DFT results

Task: estimate the r²SCAN+rVV10 result for the NaP15 (1-10) surface in P-1, no. 2 (top layer a half-occupied layer of Na, then P).
Answer: surface energy 0.23 J/m^2

Q: What does r²SCAN give for the Zn3N2 (111) surface in Ia-3, no. 206 (top layer 3 Zn, then 6 Zn, 3 Zn and 6 N, from the bulk band edges)?
A: The electron affinity (EA) is 3.86 eV.

Task: estimate the r²SCAN result for the trirutile ZnTa2O6 (100) surface (top layer 3 O, then ZnTa2).
Answer: O surface-atom displacement along the outward normal, referenced to the slab center 0.07 Å

Q: What does HSE06 give for the Zn2SiO5 (110) surface in Imm2, no. 44 (top layer a half-occupied layer of O, then ZnO, from the bulk band edges)?
A: The VBM depth below vacuum is 7.69 eV.

Task: estimate the r²SCAN result for the TaNb2Mo3 (001) surface in P4/mmm, no. 123 (top layer a half-occupied layer of Nb, then Mo and Ta and, on the other side, top layer a half-occupied layer of Nb, then Mo and Nb).
Answer: average surface energy 3.39 J/m^2 and isotropic part of the mean tensile surface stress 2.2 N/m

Q: What does r²SCAN with HSE06 band edges give for interstitial H (H(i)) in Ag2HfF6 in P-62m, no. 189?
A: The PL FWHM (300 K, hole capture, initial charge -1) is 0.60 eV.

Q: What does r²SCAN give for a dilute Mn dopant in NbCoAs in Pnma, no. 62 (remark: it replaces Nb; with a chemical potential of -1.17 eV for the replaced atom)?
A: The solution energy relative to the elemental solute is -0.47 eV.

Q: What does r²SCAN with HSE06 band edges give for Ga vacancy in AgCd2GaS4 in I-42m (in the growth that favours it most) (remark: further charges may be stable)?
A: The E_form at the VBM (q = -3) is 7.05 eV.